First-principles data

monoclinic Cd₂Sn₂AsSb₃ (C2) / HSE06 / calculated energy gap between occupied and unoccupied states: 0.177 eV
tetragonal MgSc₂InN (P4/mmm) / HSE12+SOC / density of states within about 0.4 eV of the Fermi energy: 0.099 states/eV per atom
Ti5Cu3Al2 (P3m1), neutral Cu vacancy (site 3 of 3), 40-atom cell / SG4 / density of states within about 0.4 eV of the Fermi energy: 0.892 states/eV per atom
orthorhombic TiSn₂(010) (Fddd), 9.7 Å film / r2SCAN / γ_surf: 0.94 J m⁻²
tetragonal MgAg₂TiS₄(100) (I4̄), 8.5 Å film / PBEsol / VBM depth below vacuum: 6.10 eV
monoclinic Mo₂Mn₂VCo (C2/m) / r2SCAN (remark: doubtful: the reference from which the result counts may be unsound) / formation energy from the elements: 0.11 eV atom⁻¹
CuO (I4/m) / r2SCAN / cell length a: 6.825 Å / c-axis length: 3.871 Å / crystal density: 5.860 g/cc / mean nearest-neighbour (NN) spacing: 1.921 Å / minimum nearest-neighbour distance: 1.921 Å [experiment: CuO (C2/c): density = 6.49 g/cm³]
Pd3Zn2O8 (C2/m) / r²SCAN+rVV10 / calculated largest spacing between adjacent energy levels near the Fermi level: 1.261 eV / calculated energy gap between occupied and unoccupied states: 1.261 eV